Calculated properties

Si3Ge2Sn in Imm2, -1.2% biaxial strain in the (001) plane | PET-OMAD-S (machine-learned potential) | volume: 22.7 Å3/atom
MoHfN2 in P3m1, -0.8% (0001) biaxial strain | MACE-MPA-0 (machine-learned potential) | volume: 11.1 Å3/atom
NbTaTiC3 in P3m1 | r²SCAN | ΔH_f: -0.85 eV per atom
CrNaSe2 in R-3m, +1% (0001) biaxial strain | mBJ | largest atomic spin magnetic moment: 2.862 μB [lab value: unstrained CrNaSe2 (R-3m): ordered moment = 2.36 μB (for Cr, powder neutron diffraction)]